r²SCAN predicts that a neutral Ni-on-Rh antisite (next to 2 Ni and 10 Rh) in Rh3Ni in Pmmm (32-atom cell) has a DOS within ~0.4 eV of EF of 1.305 states/eV per atom, an electron spin polarization in an energy window around EF of -9.46 %, a net spin magnetization integrated over the cell of 16.35 Bohr magnetons and a largest atomic spin magnetic moment of 0.993 Bohr magnetons.

r²SCAN gives Mg2ZnO3 in I4/mmm a theoretical maximum bandgap in the neighbourhood of the Fermi energy of 3.128 eV and a theoretical E_gap (HOMO-LUMO) of 3.128 eV.

PBEsol gives Li2TlAsSe2S2 in Fmm2 (remark: doubtful) an average high-frequency dielectric constant of 8.433 and a mean long-wavelength refractive index of 2.904.

r²SCAN gives Mo2IrNiGe2 in P-4m2 a theoretical bandgap of 0.0 eV.

rVV10 predicts that hafnium-site gadolinium (10-fold site) in Hf3Te2 in I4/mmm (1 in 15) has a DOS within ~0.4 eV of EF of 0.723 states/eV per atom, an electron spin polarization in an energy window around EF of -1.86 %, a net spin magnetization integrated over the cell of 7.153 Bohr magnetons and a largest atomic spin magnetic moment of 7.135 Bohr magnetons.

r2SCAN+SOC predicts that aluminum-site boron (site 3 of 3) in ordered Ga2.5Al1.5N3P in Cm (1 in 6) (remark: doubtful: it includes the strain energy of another functional's geometry) has an energy of substitution of 2.7 eV.

LDA predicts that arsenic-site selenium in SrAuAs in P63/mmc (1 in 8) (remark: doubtful: it includes the strain energy of another functional's geometry) has an energy of substitution of 0.1 eV.

MS2 gives Zn2HfSiO6 in R3 (remark: doubtful: it includes the strain energy of another functional's geometry) a ΔE_mix vs. R3c ZnHfO3 and R3c ZnSiO3 of -11.21 meV per atom.

HSE06 predicts that CaYCuTe3 in P21/m has a cell volume per atom of 30 Å³ per atom.

HSE06 gives Pd4Ag5 in C2/m a DOS within ~0.4 eV of EF of 0.232 states/eV per atom.

HSE03 predicts that a (100) film of Ca2Ni2Ge (about 9 Å thick (on the ordered crystal's own axes), with Ba for the outermost Ca) has a theoretical bandgap of 0.0 eV.

GW (G₀W₀@r2SCAN) gives a (010)-oriented SrSnS2 surface in P21/m (6.2 Å film) a theoretical bandgap of 2.1 eV.

r2SCAN+rVV10 gives germanium-site indium (next to 4 Sn) in Sn5Ge7 in P3 (1 in 21) a DOS within ~0.4 eV of EF of 0.120 states/eV per atom.

r²SCAN gives the (010) surface of Hf2TiC2 in C2/m (9.2 Å film) a mean nearest-neighbour (NN) spacing of 2.156 angstrom, a height difference between the highest and lowest nuclei in the film of 7.021 angstrom and a shortest interatomic distance of 2.077 angstrom.

rVV10 predicts that a sheet of AgBrCl in P21/m (2 layers) has a DOS within ~0.2 eV of EF of 0.703 states/eV per atom.

DD-r2SCANH predicts that Pb substituting for Na in NaSrBO3 in P21/c (1 in 8) has a theoretical maximum bandgap in the neighbourhood of the Fermi energy of 3.317 eV, a theoretical E_gap (HOMO-LUMO) of 3.078 eV, a net spin magnetization integrated over the cell of 1 Bohr magnetons and a largest atomic spin magnetic moment of 0.165 Bohr magnetons.